First-principles data

HSE06 on r²SCAN geometries gives a Zn atom (bonded to 3 O; to 4 O without the defect; 3.02 Å from the defect) at an O vacancy (charge 0; the missing O was bonded to 1 In, 1 Ga and 1 Zn; nearest metals Ga at 1.5 Å, In at 1.9 Å, Zn at 3.0 Å, Zn at 3.4 Å and Zn at 3.7 Å) in low-density amorphous structure of InGaZnO4 at 5.24 grams per cubic centimetre (remark: such values missed their lab check; a learned potential made the glass) a nuclear quadrupole coupling constant C_Q of ⁶⁷Zn of 49.3 MHz.